Mo2SSe2Te (P21/m), +2.4% biaxial strain in the (001) plane by r²SCAN+D3(BJ) → conduction-band effective mass 0.69 m_0
Cd<sub>3</sub>Y<sub>2</sub>Al<sub>3</sub> (#187) by PBEsol → ρ 5.269 g/cm^3, avg. NN distance r<sub>NN</sub> 2.858 Å, unit-cell parameter a 4.973 Å, lattice parameter c 8.769 Å, average distance from the Al site to the atoms in its nearest-neighbour shell 3.139 Å
TiCoCl<sub>6</sub> (#146) by r²SCAN+rVV10 → maximum site-projected spin moment 2.584 μB
ordered Sn<sub>0.5</sub>Si<sub>0.5</sub>C (#156) by PET-OMat-S (machine-learned potential) → elastic stiffness constant C<sub>44</sub> 101.3 GPa, Poisson's ratio (Hill) 0.203, Vickers hardness H<sub>V</sub> from an empirical formula 17.55 GPa, longitudinal wave speed c<sub>L</sub> in a polycrystal 7.671 km/s, transverse wave speed c<sub>T</sub> in a polycrystalline solid 4.684 km/s, elastic Debye temperature θ<sub>D</sub> 648.5 K
L12-ordered Fe<sub>3</sub>Pt, (001) plane strained biaxially by +2%, remaining dimensions unchanged by PBE (remark: doubtful) → E(ε) − E(0) 11.44 meV/atom
TiSSe, two-dimensional (2D) nanosheet, cell parameters taken from MoSSe by GFN1-xTB (tight binding) → theoretical minimum direct energy gap 0.746 eV
Cu<sub>2</sub>ZnO<sub>4</sub> (#141), biaxial ε<sub>∥</sub> = +1%, (110) plane by CHGNet 0.3.0 (machine-learned potential) → atomic volume 11.5 Å³ per atom
TiO2 (P6422), -3% biaxial strain in the (0001) plane, other dimensions held by PBEsol → E(ε) − E(0) 18.30 meV/atom, ⟨σ<sub>∥</sub>⟩ (tension positive) -4.936 GPa